Simulation summary

At the hybrid DFT (HSE06) level, AuLa2 (P-3m1, no. 164) (at the lattice parameters of La2Ir) shows a calculated electronic band gap of 0.0 eV. According to DFT (r2SCAN), SrW2Si2C (P4/mmm) has a calculated electronic band gap of 0.0 eV. According to hybrid DFT (HSE06), ScSb (P63/mmc) (at 1 GPa) has a calculated electronic band gap of 0.0 eV. At the hybrid DFT (HSE06) level, Mg3O4Zn (P4/mmm, no. 123) (-4.5% axial strain along [100] at fixed cross-section) shows a calculated electronic band gap of 4.7 eV.